* ZnSiAsP in I2_12_12_1, point defect V(P): the study of a defect in DD-RSH-CAM (with r²SCAN+rVV10's lattice and size correction) defect's donor level by DD-RSH-CAM, below the conduction-band bottom 1.05 eV, defect's acceptor level by DD-RSH-CAM, above the valence-band top 0.93 eV, defect's deepest level by DD-RSH-CAM, from the nearer band edge 0.93 eV